MgZn3Se4 (space group P-43m), interstitial N, an ordered alloy by r²SCAN -> nitrogen Bader net charge at a total defect charge of +1 -1.13 e, nitrogen Bader net charge at a total defect charge of 0 -1.13 e, nitrogen Bader net charge at a total defect charge of -1 -1.43 e